Lu<sub>3</sub>Ru<sub>2</sub>Zn<sub>4</sub> (C2/m) | r2SCAN | first-shell ⟨d⟩ at the Lu site: 3.009 Å